Simulation summary

compound & symmetry & case & theory & remark & highest zone-center phonon frequency [cm⁻¹] \\
\hline
Heusler TiRu2Sn & Fm-3m & - & SevenNet-l3i5 (machine-learned potential) & without LO-TO splitting & 207 \\
Ni6GeAs & P4/mmm & - & PBEsol & without LO-TO splitting & 291 \\
SrLa2SnO6 (strontium lanthanum tin oxide) & R-3 & -1.5% [11-20] uniaxial strain & PBEsol & without LO-TO splitting & 610 \\
Ti6Cd2Cu & Fmmm & - & r2SCAN & without LO-TO splitting & 284 \\